Simulation summary

tetragonal LaYN2 (P4/mmm, #123) by r2SCAN meta-GGA → excess enthalpy over a mechanical mixture of Fm-3m LaN and Fm-3m YN 95.39 meV per atom